First-principles data

When BaYPt4 (R-3m) is calculated with r²SCAN, the volume is 20.0 Å³/atom.
We ran r2SCAN+rVV10 on monoclinic Li2MgSiTe2Se2 (Pc, no. 7) and found that its volume is 26.5 Å³/atom.
When monoclinic Hf2Te7 (P21/m, no. 11) is calculated with r2SCAN+D4, the volume is 32.9 Å³/atom.
We ran r²SCAN on tetragonal ScNbO4 (I-4m2, no. 119) and found that its volume is 13.2 Å³/atom.
When Zr22TaNbO24N16 (Pm) is calculated with r2SCANh, the volume is 14.1 Å³/atom.
We ran r²SCAN on hexagonal Li4Tm3Sb2 (P-62m, no. 189) and found that its volume is 25.9 Å³/atom.
When cubic Y3Ga4IrO12 (Ia-3, no. 206) is calculated with r²SCAN, the volume is 11.8 Å³/atom.
We ran r²SCAN on tetragonal Cu2GaAlS4 (I-4, no. 82) and found that its volume is 18.4 Å³/atom.